First-principles data

compound & case & functional & remark & log10 of the uptake rate on Mo(110) over that on SiO2 (150 °C) & log10 of the uptake rate on Mo(110) over that on SiO2 (250 °C) & log10 of the uptake rate on Mo(110) over that on SiO2 (350 °C) \\
\hline
bare Mo(110) surface relative to amorphous SiO2 with 4.1 OH nm⁻² & initial uptake of Mo(CO)6 after the inhibitor ethanol (100 Pa; a full layer wherever it stays), precursor pressure of 10 Pa & transition-state theory on rev-vdW-DF2//r2SCAN+rVV10 (no better than guessing on published processes) & this method missed its lab check on sticking probabilities; first steps on ideal surfaces, not a film's selectivity; one patch of a glass that a learned potential made; the slab has a lower form; this approach missed its lab check on selectivity; uptake on Mo(110) is rough & -16.3 & -13.7 & -11.9 \\